According to r2SCAN molecular dynamics, the recoil ejection of Br from the surface of initially clean asymmetric-dimer Si(100)-p(2×2) with Br added to a coverage of 1.7 × 10¹⁴ atoms/cm² (outermost Br atom with 1 Br-Si bond to the surface, 4.976 eV recoil along the outward surface normal, 1.18 nm² cell, 0 K, single trajectory) has a restoring force F acting on the recoiling Br atom at 16 fs of 2.26 eV/Å, a restoring force F acting on the recoiling Br atom at 34.28 fs of 2.16 eV/Å, a restoring force F acting on the recoiling Br atom at 52.32 fs of 1.85 eV/Å, a restoring force F acting on the recoiling Br atom at 80.14 fs of 1.20 eV/Å, a restoring force F acting on the recoiling Br atom at 111.94 fs of 0.47 eV/Å and a restoring force F acting on the recoiling Br atom at 147.71 fs of 0.24 eV/Å.

At the r2SCAN molecular dynamics level, the recoil ejection of Br from the surface of initially bare amorphous InGaZnO4 surface modified by 6.0 added HBr per nm² (outermost Br atom with 1 Br-Zn bond to the surface, 4.982 eV recoil along the outward surface normal, 1.16 nm² cell, 0 K, single trajectory) (remark: a learned potential made the glass) shows a restoring force F acting on the recoiling Br atom at 14.8 fs of 1.90 eV/Å, a restoring force F acting on the recoiling Br atom at 31.3 fs of 1.94 eV/Å, a restoring force F acting on the recoiling Br atom at 50.8 fs of 1.62 eV/Å, a restoring force F acting on the recoiling Br atom at 73.3 fs of 1.26 eV/Å, a restoring force F acting on the recoiling Br atom at 100.3 fs of 0.90 eV/Å and a restoring force F acting on the recoiling Br atom at 131.8 fs of 0.49 eV/Å.